First-principles data

Cs2AgAlP2 (Ibam) by r2SCAN+rVV10 -> pressure derivative of the average refractive index (dn/dP) 25.02 10⁻³ per GPa, max. stress optical coefficient (SOC) 31.19 per TPa, maximum acousto-optic figure of merit M$_{2}$ for longitudinal waves 63.8 10⁻¹⁵ s³/kg, max. Brillouin FOM (n⁷p²/ρv) 1202.2 10⁻⁹ m² s/kg
SrAu$_{2}$ (P6/mmm), wavelength: 633, thickness: 10 by PBEsol -> minimum plasma frequency over polarization directions 4.20 eV, optical transmission window width above the lowest-energy plasmon 0.00 eV, reflectivity at 633 nm 48 %, negative of the ratio of the real to the imaginary part of the permittivity at 633 nm 0.43, CIE 1976 lightness (L*) 76, CIELAB red–green component -9
RbTlTiO$_{3}$ (Cmcm) by r2SCAN -> static dielectric constant ε$_{0}$ 13.8
SnNb$_{2}$Se$_{4}$ (R$\bar{3}$m) by r2SCAN+rVV10 -> density 6.42 g cm⁻³, atomisation energy per atom 4.84 eV per atom, density of states at the Fermi level 0.626 per eV per atom
Ca$_{2}$Au$_{2}$Pb (P4/mbm) by r2SCAN -> width of the photon-energy interval showing hyperbolic behaviour 0.00 eV, CIELAB chroma 6, CIE 1976 lightness (L*) 82, CIELAB red–green component 5, colour coordinate b* 4, minimum plasma frequency over polarization directions 4.69 eV
delafossite AgRhO$_{2}$ by r2SCAN -> average volume per atom 12.8 Å³ per atom
LiPd$_{2}$Al (I4/mmm) by PBEsol, harmonic -> lowest Γ-point optical phonon frequency (PBEsol, negative if imaginary) 132 cm-1, GGA-PBEsol frequency of the top Gamma-point phonon excluding the LO shift 439 cm-1, PBEsol-calculated frequency of the lowest-lying cell-doubling phonon (negative for an unstable mode) 91 cm-1, most negative phonon frequency (PBEsol, 0 if no imaginary modes) 0 cm-1, PBEsol highest phonon frequency ω$_{max}$ 447 cm-1, average phonon wavenumber in GGA-PBEsol 241 cm-1
Mg2InB2 (P63/mmc) by r2SCAN -> average volume per atom 14.4 Å³ per atom